Simulation summary

alpha-Al<sub>2</sub>O<sub>3</sub> [No. 167], Ca<sub>Al</sub>–Y<sub>Al</sub>, charge 0, spin 1/2, about C1 symmetry, nucleus: Y with 8 O at 2.07 to 3.00 Å, part of the defect, 4.13 Å from the atom with the most spin by DD-PBE0 on HSE06 geometries (remark: the isotropic part lacks core polarization) -> ⁸⁹Y isotropic hyperfine coupling constant -11.9 MHz, anisotropic ⁸⁹Y hyperfine parameter b (A∥ = a + 2b) -3.68 MHz
CH<sub>2</sub>OH adsorbed on Ru(10-15) precovered with 2,3-dimethylbutadiene at 1.2 molecules per nm², 1.69 nm² cell, dmbd: 2,3-dimethylbutadiene by optB88-vdW//rev-vdW-DF2 (remark: the same calculation in rev-vdW-DF2 missed its lab check on clean surfaces) -> formation energy E<sub>f</sub> with respect to gaseous CH<sub>4</sub>, H<sub>2</sub>O and H<sub>2</sub> 0.34 eV